Simulation summary

Ti3Si5C8 (space group R3m) by DFT-r2SCAN => heat of formation -0.28 eV per atom
Sc2Sb2Se3Te3 (space group Cm, No. 8) by r²SCAN+rVV10 (remark: doubtful: it includes the strain energy of another functional's geometry) => heat of formation -0.86 eV per atom
AuAg5Zn6 (space group C2/m) by PET-MAD-S 1.6 (machine-learned potential) (remark: doubtful) => heat of formation -0.08 eV per atom
AlNi3U2 (space group P63/mmc, No. 194) by DFT-PBEsol => heat of formation -0.28 eV per atom
ScPtAgIn (space group F-43m) by r²SCAN+SOC (remark: doubtful: it includes the strain energy of another functional's geometry) => heat of formation -0.70 eV per atom
Ga4InAs2Sb3 (space group I-4m2, No. 119) by MACE-MPA-0 (machine-learned potential) => heat of formation -0.19 eV per atom
Sb4Te4SeS3 (space group P1) by DFT-HSE06 (remark: doubtful: this method may have relaxed the cell to another structure than the given one) => heat of formation -0.13 eV per atom
GaPt2Y (space group P63/mmc, No. 194) by SevenNet-l3i5 (machine-learned potential) => heat of formation -1.06 eV per atom
Pt2MoSi2Ge (space group Pmc21, No. 26) by SevenNet-0 (machine-learned potential) => heat of formation -0.57 eV per atom
Zn3AuAgRh (space group I4/mmm, No. 139) by rev-vdW-DF2 (remark: doubtful: it includes the strain energy of another functional's geometry) => heat of formation -0.24 eV per atom
Zr12ON3 (space group P312) by DFT-PBEsol => heat of formation -1.12 eV per atom
CoRu5Sc6 (space group Immm, No. 71) by DFT-HSE06 (remark: doubtful: it includes the strain energy of another functional's geometry) => heat of formation -0.63 eV per atom
In2Ni4Ti3ZrSb2 (space group C2, No. 5) by r²SCAN+rVV10 (remark: doubtful: it includes the strain energy of another functional's geometry) => heat of formation -0.59 eV per atom
GaTi3 (space group Pm-3m, No. 221) by PET-MAD-S 1.6 (machine-learned potential) => heat of formation -0.37 eV per atom
GdSeO3Cl (space group Pnma) by DFT-r2SCAN => heat of formation -2.18 eV per atom
Ir3Y2LaMg3 (space group Amm2, No. 38) by DFT-HSE06 (remark: doubtful: it includes the strain energy of another functional's geometry) => heat of formation -0.70 eV per atom